Computed values

| Compound | Space group | System | Theory | Remark | Result | experimental value |
|---|---|---|---|---|---|---|
| chalcopyrite AgInSe2 | I-42d, tetragonal | self-trapped hole polaron | r2SCAN+rVV10 | no self-trapped carrier was found | trapping energy 0.00 eV | - |
| ordered Hg0.25Cd0.75Cl2 | R-3m, rhombohedral | native cadmium interstitial, in equilibrium with the host's decomposition products | r2SCAN+rVV10 with HSE06 band edges | - | formation energy with Fermi level at valence band top (charge +2) -2.72 eV; formation energy with Fermi level at valence band top (charge 0) 2.95 eV | - |
| Ba2Si | Pnma, orthorhombic | native silicon interstitial | r2SCAN with HSE06 band edges | further charges may be stable | transition level above valence band (+2/+1) 0.14 eV; transition level below conduction band (+2/+1) 0.17 eV | - |
| chalcopyrite CuGaSe2 | I-42d | - | DFT (r2SCAN) | - | energy above hull 0.0 meV/atom; cohesive energy 3.52 eV/atom; density 5.54 g/cm³ | cohesive energy 3.456 eV per atom (heat of atomization), density 5.56 g/cm³ (chalcopyrite) |
| KNaGdNbO5 | P4/nmm, tetragonal | (101) surface, terminated by a half-occupied layer of Na, with 2 O beneath | DFT (r2SCAN) | - | tensile surface stress averaged over directions 0.2 N/m | - |
| Mg3Al2Si3O12 | Ia-3d, cubic | fluorine incorporated on the oxygen sublattice, under the most favorable growth conditions for the defect | r2SCAN with HSE06 band edges | - | formation energy with Fermi level at valence band top (charge +1) -2.99 eV; formation energy with Fermi level at valence band top (charge 0) 3.25 eV; formation energy with Fermi level at valence band top (charge -1) 8.32 eV | - |
| LaSb3Te6 | P2_1/m, monoclinic | nitrogen incorporated on the tellurium sublattice, Wyckoff 2e, fractional coordinates (0.6, 0.25, 0.92), defect formation energy minimized over allowed chemical potentials | r2SCAN+rVV10 with HSE06 band edges | - | formation energy with Fermi level at valence band top (charge 0) 2.27 eV; formation energy with Fermi level at valence band top (charge -1) 2.27 eV | - |
| PtAs2 | Pa-3, cubic | (100) surface, As-terminated, with Pt beneath | DFT (r2SCAN) | - | outer atoms move out from slab middle (As) -0.07 Å | - |
| Cu2CdGeTe2S2 | C2, monoclinic | sulfur on the tellurium site, under the most favorable growth conditions for the defect | r2SCAN with HSE06 band edges | - | formation energy with Fermi level in mid gap 0.17 eV | - |
| SrZrF6 | Cmme, orthorhombic | (111) surface, terminated by F (out of SrF), with F, F, Sr (out of SrF) and ZrF beneath, from the bulk band edges | hybrid DFT (HSE06) | - | ionization energy 10.7 eV | - |
| V2O5 | C2/m, monoclinic | nickel incorporated on the vanadium sublattice, in equilibrium with the host's decomposition products | r2SCAN+rVV10 with HSE06 band edges | further charges may be stable | formation energy with Fermi level at valence band top (charge +3) -0.67 eV; formation energy with Fermi level at valence band top (charge +2) -0.17 eV; formation energy with Fermi level at valence band top (charge +1) 1.83 eV; formation energy with Fermi level at valence band top (charge 0) 3.94 eV; formation energy with Fermi level at valence band top (charge -1) 5.74 eV; formation energy with Fermi level at valence band top (charge -2) 8.48 eV | - |
| Ba3InSe4Br | I4/mcm, tetragonal | lanthanum incorporated on the barium sublattice, Wyck. 8h, x/a = 0.15, y/b = 0.65, z/c = 0 | r2SCAN+rVV10 with HSE06 band edges | - | unpaired electrons (charge +1) 0.00; unpaired electrons (charge 0) 1; unpaired electrons (charge -1) 0.00 | - |
| Tl2Au2P2Se6 | C2/m | (010) surface, ending in 2 Se (out of AuSe2) over Au (out of AuSe2) and Tl2P2Se2 | r2SCAN+rVV10 | - | tensile surface stress averaged over directions 0.1 N/m | - |
| CaFeIrSi2 | I-4m2, tetragonal | neutral calcium monovacancy, Ca-rich chemical potentials | DFT (r2SCAN) | - | unrelaxed formation energy 3.59 eV; change of net moment 0.1 μB | - |
| Sc5HfN5 | C2/m | - | DFT (r2SCAN) | - | nearest neighbours (Sc–N) 2.18 Å; nearest neighbours (Hf–N) 2.24 Å | - |
| Gd0.125Y0.875VO3 | Pnma, orthorhombic | random-alloy phase | r2SCAN+U | - | mixing energy 0.3 meV/atom; interaction parameter 0.015 eV per shared site; net spin moment 0.23 μB/atom; density 5.76 g/cm³; volume above Vegard's law 0.0 % | - |